crystal, case, method, remark, net spin on the atom (in its Voronoi cell) [electrons]
3C-SiC, "B-B pair (BC–BSi), 3C polytype, charge +1, spin 1/2, about Cs symmetry, nucleus: Si with 3 C at 1.85 to 1.88 Å and 1 B at 1.99 Å, 1.99 Å from the atom with the most spin, mean of 2 alike", PBEsol on HSE06 geometries, probably depends on the cell's size, 0.040